Simulation summary

With GGA-PBEsol, we obtain for ZrPdIn2 [No. 123] an elastic constant C13 of 105.0 GPa, an elastic constant C33 of 145.7 GPa, an elastic constant C44 of 78.07 GPa, a Poisson's ratio (Hill average) of 0.325, a longitudinal speed of sound in a polycrystal of 4.432 km/s and a transverse speed of sound in a polycrystal of 2.258 km/s. With GGA-PBEsol, we obtain for CaAgAsO4 [No. 82] an elastic constant C13 of 49.05 GPa, an elastic constant C33 of 45.59 GPa, an elastic constant C44 of 5.50 GPa, a Poisson's ratio (Hill average) of 0.448, a longitudinal speed of sound in a polycrystal of 3.849 km/s and a transverse speed of sound in a polycrystal of 1.182 km/s. Calculations on Cs2SnCl3Br [No. 107] with GGA-PBEsol yield an elastic constant C13 of 8.17 GPa, an elastic constant C33 of 31.78 GPa, an elastic constant C44 of 3.74 GPa, a Poisson's ratio (Hill average) of 0.325, a longitudinal speed of sound in a polycrystal of 2.740 km/s and a transverse speed of sound in a polycrystal of 1.394 km/s. With GGA-PBEsol, we obtain for NbPdGa [I4mm] an elastic constant C13 of 156.5 GPa, an elastic constant C33 of 251.1 GPa, an elastic constant C44 of 111.8 GPa, a Poisson's ratio (Hill average) of 0.319, a longitudinal speed of sound in a polycrystal of 5.441 km/s and a transverse speed of sound in a polycrystal of 2.804 km/s. With r²SCAN, we obtain for Fe5Pt2Pd2Ni [P4mm] an elastic constant C13 of 154.3 GPa, an elastic constant C33 of 280.1 GPa, an elastic constant C44 of 94.61 GPa, a largest spin moment on one atom of 3.263 μB, a Poisson's ratio (Hill average) of 0.329 and a longitudinal speed of sound in a polycrystal of 5.004 km/s. Calculations on BaPbCl4 [No. 123] with optB88-vdW yield an elastic constant C13 of 25.98 GPa, an elastic constant C33 of 65.20 GPa, an elastic constant C44 of 6.32 GPa, a Poisson's ratio (Hill average) of 0.373, a longitudinal speed of sound in a polycrystal of 3.502 km/s and a transverse speed of sound in a polycrystal of 1.573 km/s. With GGA-PBEsol, we obtain for BaPd2Ge [R-3m] an elastic constant C13 of 37.49 GPa, an elastic constant C33 of 94.02 GPa, an elastic constant C44 of 12.95 GPa, a Poisson's ratio (Hill average) of 0.350, a longitudinal speed of sound in a polycrystal of 3.564 km/s and a transverse speed of sound in a polycrystal of 1.714 km/s. Calculations on CdZn4Te5 [No. 82] with GGA-PBEsol yield an elastic constant C13 of 39.07 GPa, an elastic constant C33 of 67.16 GPa, an elastic constant C44 of 29.19 GPa, a Poisson's ratio (Hill average) of 0.305, a longitudinal speed of sound in a polycrystal of 3.652 km/s and a transverse speed of sound in a polycrystal of 1.935 km/s. With GGA-PBEsol, we obtain for Ba2NiZn [R3m] an elastic constant C13 of 7.73 GPa, an elastic constant C33 of 22.57 GPa, an elastic constant C44 of 4.00 GPa, a Poisson's ratio (Hill average) of 0.333, a longitudinal speed of sound in a polycrystal of 2.354 km/s and a transverse speed of sound in a polycrystal of 1.178 km/s. With GGA-PBEsol, we obtain for Al2BP2As [No. 119] an elastic constant C13 of 68.26 GPa, an elastic constant C33 of 184.6 GPa, an elastic constant C44 of 60.14 GPa, a Poisson's ratio (Hill average) of 0.268, a Vickers hardness (empirical estimate) of 8.068 GPa and a longitudinal speed of sound in a polycrystal of 7.363 km/s. With GGA-PBEsol, we obtain for VRuTe3 [R-3] an elastic constant C13 of 65.21 GPa, an elastic constant C33 of 102.1 GPa, an elastic constant C44 of 60.61 GPa, a highest zone-centre vibration of the computed cell of 238.4 cm⁻¹, a largest spin moment on one atom of 2.010 μB and a Poisson's ratio (Hill average) of 0.309. Calculations on PtNi8 [No. 139] with GGA-PBEsol yield an elastic constant C13 of 189.0 GPa, an elastic constant C33 of 319.5 GPa, an elastic constant C44 of 143.9 GPa, a largest spin moment on one atom of 0.692 μB, a Poisson's ratio (Hill average) of 0.305 and a longitudinal speed of sound in a polycrystal of 5.782 km/s. Calculations on CrPt2Al [P4/mmm] with HSE yield an elastic constant C13 of 156.2 GPa, an elastic constant C33 of 269.7 GPa, an elastic constant C44 of 93.38 GPa, a largest spin moment on one atom of 3.730 μB and a Poisson's ratio (Hill average) of 0.315. Calculations on CrRh2 [No. 141] with GGA-PBEsol yield an elastic constant C13 of 169.5 GPa, an elastic constant C33 of 388.3 GPa, an elastic constant C44 of 195.8 GPa, a largest spin moment on one atom of 1.597 μB, a Poisson's ratio (Hill average) of 0.239 and a longitudinal speed of sound in a polycrystal of 6.508 km/s. Calculations on LaCo2SiP [No. 107] with GGA-PBEsol yield an elastic constant C13 of 102.4 GPa, an elastic constant C33 of 142.1 GPa, an elastic constant C44 of 114.7 GPa, a largest spin moment on one atom of 0.542 μB, a Poisson's ratio (Hill average) of 0.250 and a longitudinal speed of sound in a polycrystal of 5.781 km/s. With GGA-PBEsol, we obtain for Cr5Ge3C [No. 193] an elastic constant C13 of 125.2 GPa, an elastic constant C33 of 314.9 GPa, an elastic constant C44 of 111.3 GPa, a largest spin moment on one atom of 0.699 μB and a Poisson's ratio (Hill average) of 0.271. Calculations on MgPb3Sn2Se6 [No. 156] with BEEF-vdW yield an elastic constant C13 of 33.80 GPa, an elastic constant C33 of 73.62 GPa, an elastic constant C44 of 35.04 GPa and a Poisson's ratio (Hill average) of 0.270. With GGA-PBEsol, we obtain for Ru7Co [No. 187] an elastic constant C13 of 176.9 GPa, an elastic constant C33 of 649.4 GPa, an elastic constant C44 of 181.4 GPa, a largest spin moment on one atom of 1.190 μB, a Poisson's ratio (Hill average) of 0.250 and a longitudinal speed of sound in a polycrystal of 6.952 km/s. With GGA-PBEsol, we obtain for SrCaGe [No. 129] an elastic constant C13 of 25.18 GPa, an elastic constant C33 of 61.75 GPa, an elastic constant C44 of 16.45 GPa, a Poisson's ratio (Hill average) of 0.253, a longitudinal speed of sound in a polycrystal of 4.050 km/s and a transverse speed of sound in a polycrystal of 2.328 km/s. Calculations on ZrIn2Al [No. 139] with GGA-PBEsol yield an elastic constant C13 of 48.08 GPa, an elastic constant C33 of 171.0 GPa, an elastic constant C44 of 68.26 GPa, a Poisson's ratio (Hill average) of 0.220, a longitudinal speed of sound in a polycrystal of 5.041 km/s and a transverse speed of sound in a polycrystal of 3.021 km/s. With GGA-PBEsol, we obtain for Fe5CoNi4 [P4/mmm] an elastic constant C13 of 170.2 GPa, an elastic constant C33 of 315.4 GPa, an elastic constant C44 of 139.9 GPa, a largest spin moment on one atom of 2.586 μB, a Poisson's ratio (Hill average) of 0.298 and a longitudinal speed of sound in a polycrystal of 6.155 km/s. Calculations on BeHg3S4 [No. 121] with GGA-PBEsol yield an elastic constant C13 of 58.87 GPa, an elastic constant C33 of 85.64 GPa, an elastic constant C44 of 31.02 GPa, a Poisson's ratio (Hill average) of 0.348, a longitudinal speed of sound in a polycrystal of 3.757 km/s and a transverse speed of sound in a polycrystal of 1.812 km/s. With GGA-PBEsol, we obtain for CdZn3Se2Te2 [No. 160] an elastic constant C13 of 33.29 GPa, an elastic constant C33 of 97.07 GPa, an elastic constant C44 of 18.92 GPa, a Poisson's ratio (Hill average) of 0.318, a longitudinal speed of sound in a polycrystal of 3.828 km/s and a transverse speed of sound in a polycrystal of 1.979 km/s. Calculations on MnCo4 [I4/m] with GGA-PBEsol (remark: doubtful) yield an elastic constant C13 of 146.6 GPa, an elastic constant C33 of 315.3 GPa, an elastic constant C44 of 201.5 GPa, a largest spin moment on one atom of 1.820 μB, a Poisson's ratio (Hill average) of 0.219 and a longitudinal speed of sound in a polycrystal of 6.438 km/s. With GGA-PBEsol, we obtain for Ti2CuAl3 [P63/mmc] an elastic constant C13 of 64.31 GPa, an elastic constant C33 of 259.0 GPa, an elastic constant C44 of 87.82 GPa, a largest spin moment on one atom of 0.294 μB, a Poisson's ratio (Hill average) of 0.200 and a longitudinal speed of sound in a polycrystal of 7.493 km/s. With GGA-PBEsol, we obtain for Ta2CrMn3 [No. 166] an elastic constant C13 of 182.6 GPa, an elastic constant C33 of 389.7 GPa, an elastic constant C44 of 80.88 GPa, a largest spin moment on one atom of 0.872 μB and a Poisson's ratio (Hill average) of 0.337. Calculations on AgCuAl2Se4 [No. 121] with GGA-PBEsol yield an elastic constant C13 of 57.89 GPa, an elastic constant C33 of 87.40 GPa, an elastic constant C44 of 29.08 GPa, a Poisson's ratio (Hill average) of 0.352, a longitudinal speed of sound in a polycrystal of 4.442 km/s and a transverse speed of sound in a polycrystal of 2.120 km/s. With GGA-PBEsol, we obtain for TaAlN2 [No. 156] an elastic constant C13 of 163.2 GPa, an elastic constant C33 of 419.8 GPa, an elastic constant C44 of 46.30 GPa, a Poisson's ratio (Hill average) of 0.346, a longitudinal speed of sound in a polycrystal of 6.127 km/s and a transverse speed of sound in a polycrystal of 2.971 km/s. With GGA-PBEsol, we obtain for Al5PSb4 [I-4] an elastic constant C13 of 44.62 GPa, an elastic constant C33 of 88.42 GPa, an elastic constant C44 of 40.46 GPa, a Poisson's ratio (Hill average) of 0.273, a Vickers hardness (empirical estimate) of 4.769 GPa and a longitudinal speed of sound in a polycrystal of 5.035 km/s. With GGA-PBEsol, we obtain for LiGaMn2O6 [R3] an elastic constant C13 of 121.5 GPa, an elastic constant C33 of 302.2 GPa, an elastic constant C44 of 119.9 GPa, a largest spin moment on one atom of 2.534 μB and a Poisson's ratio (Hill average) of 0.257. Calculations on CrPd4 [No. 87] with GGA-PBEsol (remark: not the ground state) yield an elastic constant C13 of 163.2 GPa, an elastic constant C33 of 230.9 GPa, an elastic constant C44 of 88.59 GPa, a largest spin moment on one atom of 2.874 μB, a Poisson's ratio (Hill average) of 0.349 and a longitudinal speed of sound in a polycrystal of 4.939 km/s. Calculations on CoNiCuAl3 [P4mm] with GGA-PBEsol yield an elastic constant C13 of 128.0 GPa, an elastic constant C33 of 222.1 GPa, an elastic constant C44 of 127.8 GPa, a largest spin moment on one atom of 0.395 μB, a Poisson's ratio (Hill average) of 0.270 and a longitudinal speed of sound in a polycrystal of 6.792 km/s.